First-principles data

Compound & Space group & Case & Theory & Remark & Result \\
\hline
monoclinic Cr$_2$InF$_6$ & C2 & - & r2SCAN+U & - & average vibrational frequency of the indium atoms 57 cm-1; average vibrational frequency of the chromium atoms 276 cm-1; average vibrational frequency of the fluorine atoms 283 cm-1 \\
BiMg2ScO6 & R3 & holes & r2SCAN with spin–orbit coupling & - & Seebeck coefficient at 900 K and a carrier concentration of 1e+18 cm⁻³ 908 μV/K; Seebeck coefficient at 900 K and a carrier concentration of 1e+19 cm⁻³ 710 μV/K; Seebeck coefficient at 900 K and a carrier concentration of 1e+20 cm⁻³ 511 μV/K; Seebeck coefficient at 900 K and a carrier concentration of 1e+21 cm⁻³ 313 μV/K \\
orthorhombic Ti$_2$CaSrO$_6$ & Cmcm & - & r2SCAN & has imaginary modes & minimum phonon frequency (negative if imaginary) -112 cm-1; maximum phonon frequency 826 cm-1 \\
tetragonal AgMnLa$_2$As$_2$O$_2$ & P$\bar{4}$m2 & at a temperature of 600 K & r2SCAN & - & cubic-to-harmonic force ratio in percent at classical thermal displacements 26; percent of heat-carrying phonon scattering due to four-phonon processes 14; percentage of κ$_{lat}$ carried by phonon coherences 9 \\